First-principles data

triclinic SrCu2SiS3Se in P1; DFT-HSE06; K0: 40 GPa